Simulation summary

Ga5La3O14Si in #143 by r²SCAN -> 5d-projected electron count per La site in the occupied bands 1.1, normalized first moment of the occupied La 5d projected density of states about the VBM -2.39 eV, 4f-projected electron count per La site in the occupied bands 0.2, normalized first moment of the occupied La 4f projected density of states about the VBM -1.54 eV, 4s-projected electron count per Ga site in the occupied bands 0.5, normalized first moment of the occupied Ga 4s projected density of states about the VBM -5.10 eV
CaF9Ni2Rb3 in #164 by r2SCAN+U -> 4p-projected electron count per Rb site in the occupied bands 6.0, normalized first moment of the occupied Rb 4p projected density of states about the VBM -7.67 eV, 3d-projected electron count per Ni site in the occupied bands 8.1, normalized first moment of the occupied Ni 3d projected density of states about the VBM -1.37 eV, 2p-projected electron count per F site in the occupied bands 5.8, normalized first moment of the occupied F 2p projected density of states about the VBM -2.17 eV
BaCaTe2 in #59 by r2SCAN+rVV10 -> density of states effective mass for electrons 0.93 m0, CB effective density of states at 300 K 2.2e+19 cm⁻³, ΔE to next CB 0.00 eV, effective mass of a hole (m*h) 0.61 m0, mh* (DOS) 0.89 m0, Nv at 300 K 2.1e+19 cm⁻³
Br8In3Tl in #12 by r2SCAN+rVV10 shifted to the HSE06 gap -> direct optical absorption onset E_onset at 1 μm⁻¹ 3.37 eV, computed E_onset − Eg 0.03 eV, direct optical absorption onset E_onset at 10 μm⁻¹ 4.32 eV, direct-transition absorption coefficient α(589 nm) 0.00 per μm, limiting efficiency of a 0.5-micrometre-thick solar cell based on the direct absorption spectrum 1.8 %
AlLaRh2Ti in #119 by r²SCAN -> ρλ along the worst axis 23.1 ×10⁻¹⁶ Ω m²
Li3Te4U in #13 by r2SCAN+rVV10 -> density of states effective mass for electrons 9.5 m0, CB effective density of states at 300 K 7.4e+20 cm⁻³, gap to the next-higher conduction band in the same spin channel 0.00 eV, effective mass of a hole (m*h) 0.82 m0, mh* (DOS) 2.4 m0, Nv at 300 K 9.4e+19 cm⁻³
HfRh5Ta2 in #55 by r²SCAN -> unscreened plasma energy of the conduction electrons 2.61 eV, lowest bare plasma energy over all polarisations 2.23 eV, ħω of the lowest plasmon 22.41 eV, solar-weighted absorptance of an optically thick sample 43 %, T_lum (film thickness 10 nm) 17 %, bandwidth of hyperbolic dispersion 0.00 eV
La4NiAg3 in P4/mmm by r²SCAN -> mean Bader basin volume V_Bader of La 24.3 Å^3, mean Bader basin volume V_Bader of Ni 23.7 Å^3, mean Bader basin volume V_Bader of Ag 29.6 Å^3